DFT results

| crystal | symmetry | system | functional | result |
|---|---|---|---|---|
| GeTiO3 | Pm-3m, #221 | - | DFT-PBEsol | a 3.842 Å; D_calc 4.935 g/cm³; average nearest-neighbor distance 2.080 Å |
| Zr3NiSi4 | Pm, #6 | at 7.5 GPa | DFT-PBEsol | a 5.087 Å; cell length b 3.780 Å; lattice constant c 6.523 Å; D_calc 5.996 g/cm³; average nearest-neighbor distance 2.469 Å; d_avg (Zr site to first-shell neighbours) 2.878 Å |
| Mg2MnSe3 | C2/m, #12 | (100) in-plane biaxial strain of +2% | DFT-PBEsol | a 6.679 Å; cell length b 11.70 Å; lattice constant c 3.779 Å; D_calc 4.642 g/cm³; average nearest-neighbor distance 2.700 Å; shortest bond length from Mn to its first coordination sphere 2.686 Å |
| MnCoPd3Ni3 | P-4m2 | -1% biaxial strain in the (001) plane | DFT-PBE | a 3.691 Å; lattice constant c 7.613 Å; D_calc 9.753 g/cm³; average nearest-neighbor distance 2.568 Å; shortest bond length from Pd to its first coordination sphere 2.575 Å; distance from palladium to the furthest atom in its first coordination sphere 2.763 Å |
| TiVMnFe | P4mm, #99 | - | DFT-PBEsol | a 2.881 Å; lattice constant c 5.788 Å; D_calc 7.247 g/cm³; average nearest-neighbor distance 2.477 Å; shortest bond length from Fe to its first coordination sphere 2.488 Å; distance from iron to the furthest atom in its first coordination sphere 3.002 Å |
| ordered Hf0.5Zr0.5N | R-3m, #166 | (0001) in-plane biaxial strain of -1.5% | DFT-PBEsol | a 3.144 Å; lattice constant c 15.95 Å; D_calc 10.87 g/cm³; average nearest-neighbor distance 2.233 Å; shortest bond length from N to its first coordination sphere 2.216 Å; distance from nitrogen to the furthest atom in its first coordination sphere 2.285 Å |
| MnNiGaSn | F-43m, #216 | - | DFT-PBE | a 6.376 Å; D_calc 7.740 g/cm³; average nearest-neighbor distance 2.761 Å |
| Ba2NbSnO6 | P4/mmm, #123 | at 15 GPa | DFT-PBE | a 4.041 Å; lattice constant c 8.127 Å; D_calc 7.286 g/cm³; average nearest-neighbor distance 2.182 Å; shortest bond length from Nb to its first coordination sphere 2.000 Å; distance from niobium to the furthest atom in its first coordination sphere 2.021 Å |
| Ca4Mn9O17 | C2, #5 | - | PBE+U | a 10.70 Å; cell length b 6.143 Å; lattice constant c 11.42 Å; β (conventional cell) 98.80 deg |
| Hf2V3Ru | P63/mmc, #194 | - | DFT-PBE | a 5.237 Å; lattice constant c 8.247 Å |
| Sn4PtTe10 | P-3m1 | - | rev-vdW-DF2 | a 4.234 Å; lattice constant c 28.77 Å; D_calc 7.234 g/cm³; average nearest-neighbor distance 2.980 Å; shortest bond length from Pt to its first coordination sphere 2.761 Å; distance from platinum to the furthest atom in its first coordination sphere 2.761 Å |
| HfPtSi | F-43m | - | DFT-PBE | a 6.107 Å; D_calc 11.71 g/cm³; average nearest-neighbor distance 2.644 Å; shortest bond length from Si to its first coordination sphere 2.644 Å; distance from silicon to the furthest atom in its first coordination sphere 2.644 Å |
| Pd2Se3S | P21 | -1% biaxial strain in the (001) plane | rev-vdW-DF2 | a 5.721 Å; cell length b 5.816 Å; lattice constant c 7.589 Å; D_calc 6.337 g/cm³; average nearest-neighbor distance 2.351 Å; shortest bond length from Pd to its first coordination sphere 2.357 Å |
| Ge5SiN8 | Pm | at 5 GPa | DFT-PBE | a 7.996 Å; cell length b 3.068 Å; lattice constant c 8.011 Å; D_calc 4.907 g/cm³; average nearest-neighbor distance 1.813 Å; shortest bond length from Ge to its first coordination sphere 1.831 Å |
| Tm2CrC2 | Pnma, #62 | - | DFT-PBE | a 6.381 Å; cell length b 4.970 Å; lattice constant c 9.636 Å |
| SnGe3Se3Te | Pm, #6 | - | rev-vdW-DF2 | a 4.441 Å; cell length b 4.053 Å; lattice constant c 11.40 Å; D_calc 5.672 g/cm³; average nearest-neighbor distance 2.633 Å; β (conventional cell) 90.78 deg |